compound; symmetry; method; result
Zn13Pt2; P-1; r2SCAN meta-GGA; "⟨q_Bader⟩(Pt) -1.10 e; ⟨q_Bader⟩(Zn) 0.17 e"
SnSeCl; P-1; r²SCAN+rVV10; "⟨q_Bader⟩(Sn) 1.30 e; ⟨q_Bader⟩(Se) -0.66 e; ⟨q_Bader⟩(Cl) -0.63 e"
InBa6Si2; Immm; r2SCAN meta-GGA; "⟨q_Bader⟩(Ba) 0.96 e; ⟨q_Bader⟩(In) -2.02 e; ⟨q_Bader⟩(Si) -1.63 e"
ordered MgIn1.75Al0.25; P-3m1; r2SCAN meta-GGA; "⟨q_Bader⟩(Mg) 1.40 e; ⟨q_Bader⟩(In) -0.86 e; ⟨q_Bader⟩(Al) 0.42 e"
FeYSi; Pnma; r2SCAN meta-GGA; "⟨q_Bader⟩(Y) 1.59 e; ⟨q_Bader⟩(Fe) -0.26 e; ⟨q_Bader⟩(Si) -1.33 e"
Ra6Se5S; C2/m; r²SCAN+rVV10; "⟨q_Bader⟩(Ra) 1.48 e; ⟨q_Bader⟩(Se) -1.47 e; ⟨q_Bader⟩(S) -1.50 e"
CaCo4Sn2Ge4; I-42m; r2SCAN meta-GGA; "⟨q_Bader⟩(Ca) 1.37 e; ⟨q_Bader⟩(Co) -0.35 e; ⟨q_Bader⟩(Sn) 0.29 e; ⟨q_Bader⟩(Ge) -0.14 e"
GaFe6Si; P4/mmm; r2SCAN meta-GGA; "⟨q_Bader⟩(Fe) 0.07 e; ⟨q_Bader⟩(Ga) -0.10 e; ⟨q_Bader⟩(Si) -0.35 e"